intermetallic Sm<sub>3</sub>Ni<sub>2</sub>RuAl<sub>3</sub>(10-10) [P-62m, no. 189], ISPIN = 1
functional: r2SCAN
surface energy per unit area: 1.39 J/m²